Task: estimate the r²SCAN result for ordered Cd0.2Hg0.4Zn0.4Te [R3m].
Answer: lowest optical phonon at the zone centre (negative if imaginary) 17.94 cm⁻¹

In the lab, unstrained SiC (2H, P63mc) shows a band gap of 3.2 eV.
Task: estimate the GW (G0W0@HSE06) result for 2H-silicon carbide [P63mc] (+2.4% strain along [1-100], no Poisson relaxation).
Answer: calculated band gap 3.53 eV